DD-RSH-CAM gives Ir on In's site in zinc-blende InSb [F-43m] a shortest Ir–Sb bond length, q = 0 of 2.54 Å and an Ir off-site displacement, q = 0 of 0.19 Å.